| crystal | symmetry | theory | volume [Å³/atom] |
|---|---|---|---|
| InAu2Sb | R-3m, rhombohedral | MS0 | 22 |